Simulation summary

formula & symmetry & functional & remark & formation energy [eV per atom] \\
\hline
Cd₂Hg₂SSe₂Te & Amm2, no. 38 & TM & doubtful: it includes the strain energy of another functional's geometry & -0.27 \\
NaMg2AlS4 & I-42m & PET-MAD-S 1.6 (machine-learned potential) & - & -1.55 \\
MoAgNi₂ & I4/mmm, no. 139 & HSE06 hybrid DFT & - & 0.45 \\
Co₂HfGe₂ & I4/mmm, no. 139 & DFT (PBEsol) & - & -0.48 \\
La₂NiZn & Amm2, no. 38 & SevenNet-l3i5 (machine-learned potential) & doubtful: it relaxed to a cell whose proportions differ from the given one's by over 8% & -0.32 \\
Cu₂HgSiS₄ & Pc, no. 7 & WC & doubtful: it includes the strain energy of another functional's geometry & -0.42 \\
IrRh₇ & Fm-3m, no. 225 & HSE06 hybrid DFT & doubtful: it includes the strain energy of another functional's geometry & 0.00 \\
In4AlSb3As2 & Imm2 & SevenNet-0 (machine-learned potential) & - & -0.17 \\
TiNbAs & P4/nmm, no. 129 & HSE06 hybrid DFT & doubtful: it includes the strain energy of another functional's geometry & -0.79 \\
Hf₄InGa & C2/m, no. 12 & DFT-LDA & doubtful: it includes the strain energy of another functional's geometry & -0.27 \\
CaGa2SiP3N & Cm & SevenNet-0 (machine-learned potential) & - & -0.50 \\
antiperovskite Ca₃SnO & Pm-3m, no. 221 & DFT-LDA & - & -1.87 \\